DFT results

With r2SCAN+rVV10, we obtain for Rb$_2$Pt [Fm$\bar{3}$m] a formation enthalpy of 0.04 eV atom⁻¹.
Calculations on NaNiAs [P6$_3$/mmc] with DFT (r2SCAN) yield a formation enthalpy of -0.28 eV atom⁻¹.
With DFT (r2SCAN), we obtain for NdRu2P2 [I4/mmm] a formation enthalpy of -1.12 eV atom⁻¹.
Calculations on RuOCl$_2$F [C2/m] with r2SCAN+rVV10 yield a formation enthalpy of -1.11 eV atom⁻¹.
With DFT-PBE, we obtain for Hf2Ni2Sn [P42/mnm] a formation enthalpy of -0.56 eV atom⁻¹.
With r2SCAN+rVV10, we obtain for CsAu3Te2 [P-3m1] a formation enthalpy of -0.38 eV atom⁻¹.
Calculations on Na$_2$BeF$_4$ [Fd$\bar{3}$m] with DFT (r2SCAN) yield a formation enthalpy of -3.19 eV atom⁻¹.
Calculations on Cr$_2$VO$_4$(AsO$_4$) [Amm2] with DFT (r2SCAN) yield a formation enthalpy of -2.13 eV atom⁻¹.
In the lab, Cr3S4 (brezinaite, C2/m) shows a formation enthalpy of -599.2 kJ/mol (298.15 K). Calculations on Cr$_3$S$_4$ [I4$_1$/amd] with DFT (r2SCAN) yield a formation enthalpy of -1.00 eV atom⁻¹.
In experiments on Sr3P2 (phase not stated), the formation enthalpy is -152 kcal/mol, or -1.32 eV/atom (298 K). With DFT-PBE, we obtain for Sr$_3$P$_2$ [P$\bar{3}$m1] a formation enthalpy of -1.06 eV atom⁻¹.
With DFT (r2SCAN), we obtain for BeCN$_2$ [Pna2$_1$] a formation enthalpy of -0.47 eV atom⁻¹.
Calculations on Cs3Pd3S4 [Cmmm] with DFT (r2SCAN) yield a formation enthalpy of -0.82 eV atom⁻¹.